Computed values

r2SCAN+D3(BJ)-ATM gives La3Y3Bi3TeSe2 (Cm) a formation energy of -1.6 eV/atom.
DSH+SOC predicts that Rb3NaAuICl2 (Pm) has a theoretical smallest direct gap of 4.802 eV.